First-principles data

Formula, Space group, System, Theory, Remark, Result
"SiF4 adsorbed on hydroxylated wurtzite ZnO(10-10), with 3.0 terminal OH, 3.0 bridging OH and 3.0 H2O per nm²", -, "coverage 0.75 per nm², intact", r2SCAN+rVV10, -, "min. d(Si–O), adsorbate Si to surface O 1.75 Å; shortest O-H···F hydrogen bond length, from surface H to acceptor F 1.77 Å; largest change in Si-F bond length on adsorption 0.096 Å"
Hf5Si4, P41212, -, rev-vdW-DF2, -, enthalpy of formation -0.79 eV per atom
Ca + Pt system (two neutral atoms in free space), -, "energies in the center-of-mass system, collision at zero impact parameter, lowest state found", scalar-relativistic Hartree-Fock, "not checked against measurements; lacks spin-orbit coupling, which matters here", minimum internuclear distance at a collision energy of 3 eV 1.838 Å; minimum internuclear distance at a collision energy of 10 eV 1.594 Å; minimum internuclear distance at a collision energy of 30 eV 1.356 Å; minimum internuclear distance at a collision energy of 100 eV 1.088 Å
amorphous In-Ga-Zn oxide (In:Ga:Zn = 10:1:1), -, "O atom (bonded to 3 In and 1 Ga; 3.49 Å from the defect) at interstitial H (charge -1; as a hydroxyl; nearest metals In at 2.6 Å, Ga at 2.6 Å, Ga at 2.8 Å, In at 2.8 Å and In at 3.1 Å)", r²SCAN, "not checked against measurements; a learned potential made the glass; it may ionize in a larger cell; metals trap two of the electrons, and in HSE06 such forms are almost never as stable as charge +1; includes a lasting rearrangement of the glass; without the cell's charged background, about 0.2 eV higher per unit of positive charge; with the core hole its sign may differ", initial-state ΔBE(O 1s) vs. the O mean in the defect-free film 0.16 eV; initial-state ΔBE(O 1s) vs. the same atom without the defect -0.01 eV
SiC, P63mc, "interstitial Na at the single Shockley stacking fault (3,1) on (0001), 4H polytype, Zhdanov numbers counted towards the Si face, charge +1, relative to its lowest site in the bulk on the polar fault's lower-energy side", r2SCAN (VASP), not checked against measurements; uncertain by about 0.005 eV from the potential step across the fault, "relative energy of the site coordinated by 4 C, 12.3 Å from the fault centre towards the anion-terminated face 1.395 eV; E_site (12.3 Å from the fault midplane toward the cation face, neighbors: 4 Si + 6 C) 1.783 eV; defect site energy at a distance of 12.9 Å from the central plane of the fault in the cation-face direction (coordination: 4 C) 1.403 eV; E_site (12.9 Å from the fault midplane toward the anion face, neighbors: 4 Si + 6 C) 1.774 eV"
zinc-blende AlP, F-43m, W on Al's site, DD-RSH-CAM, "spin-orbit coupling matters here, and is left out; less sure for a partly filled d or f shell; a charge may not be stable", (2+/+) defect level above the top of the valence band 0.05 eV; (2+/+) defect level below the bottom of the conduction band 2.43 eV; (0/-) defect level above the top of the valence band 2.41 eV; (0/-) defect level below the bottom of the conduction band 0.08 eV
gaseous PHMe⁻, -, "singlet, anion of: hydrido(methyl)phosphorus", ωB97X-D3(BJ), -, P–H distance (center to ligand) 1.432 Å; P–C distance 1.893 Å; angle between the P–C and P–H bonds 96 degrees
FSG (SiOF) with 7 at.% F (modeled as Si36F8O68), -, "reaction Si-O + NH3 → Si-NH2 + H-O of one molecule with one Si-O bond, scission of a representative 1.62 Å bond, with 4 O around the attacked silicon and 2 Si subtending 142° at the leaving oxygen", transition-state theory on r2SCAN+rVV10, "not checked against measurements; the glass is a bond-switching model; other bonds change too; may be several orders of magnitude too high; includes the molecule's move from another atom, where it may react more easily; no tunnelling or back reaction", log10 of the rate constant in s⁻¹ from the pre-reaction complex at 25 °C -15.9